formula  symmetry  system  method  remark  binding energy to the dislocation (positive if they attract, charge +1) [eV]  binding energy to the dislocation (positive if they attract, charge 0) [eV]
Si  Fd-3m, #227  Fe on an interstitial site at the Frank sessile partial dislocation of interstitial type, Burgers vector 1/3⟨111⟩, line along ⟨110⟩, fault plane (111), core structure: 5/7 ring, with every atom fourfold, one defect per 15.4 Å of line  HSE06 on r2SCAN geometries  the same calculation in r2SCAN missed its lab check  0.51  0.46